Within r²SCAN+rVV10, YScO$_3$(110)/Ru(10-11) (remark: this method missed its lab check) is found to have a film material's bulk static relative permittivity normal to the interface of 24.8 and a bulk electronic dielectric constant of the film material normal to the interface of 4.36.
the LaSi$_2$/ZnSe(110) interface was studied in r²SCAN with HSE06 band edges (remark: this method failed a lab check: a barrier's change between two contacts on one III–V crystal; this method failed a lab check: a barrier's change between two nitrides or other such compounds on Si or Ge), where its n-SBH equals 1.07 eV and its p-SBH equals 1.22 eV.
Within HSE06 hybrid DFT, ZnSiAs$_2$(110) covered by InGaP$_2$(100) [zincblende (110)] (remark: not checked against measurements) is found to have an E$_v$(InGaP$_2$) - E$_v$(ZnSiAs$_2$) of -0.23 eV and an E$_c$(InGaP$_2$) - E$_c$(ZnSiAs$_2$) of -0.13 eV.
Within r²SCAN+rVV10, Fm-3m ZrO2(110), distorted by relaxation, on Im-3m Nb(110) (remark: an idealized interface; this method failed its lab check) is found to have an ion-clamped inverse interfacial capacitance C$_i$⁻¹ of -2.2 m²/F and a frozen-ion interfacial contribution to the equivalent oxide thickness of -0.8 Å.
NaInS$_2$(10-14) covered by ZnAs$_2$(100) was studied in r²SCAN+rVV10 with HSE06 band edges, where its E$_v$(ZnAs$_2$) - E$_v$(NaInS$_2$) equals 1.92 eV and its E$_c$(ZnAs$_2$) - E$_c$(NaInS$_2$) equals -0.01 eV.
Within r²SCAN with HSE06 band edges, TiN on BAs(110) (remark: this method failed a lab check: a barrier's change between two contacts on one III–V crystal; this method failed a lab check: a barrier's change between two nitrides or other such compounds on Si or Ge) is found to have an n-SBH of 1.36 eV and a p-SBH of 0.40 eV.
the CuZn(110)/ε-TaN-structured TaN(11−20) interface was studied in r²SCAN+rVV10, where its interfacial cleavage energy equals 1.70 J m-2, its work of adhesion (capped at twice the metal surface energy) equals 1.70 J m-2, its equilibrium contact angle equals 87 deg and its interfacial separation equals 1.95 Å.
LaN(100) covered by cubic ZnS(100) was studied in r²SCAN+rVV10 with HSE06 band edges, where its E$_v$(ZnS) - E$_v$(LaN) equals -0.89 eV and its E$_c$(ZnS) - E$_c$(LaN) equals 1.87 eV.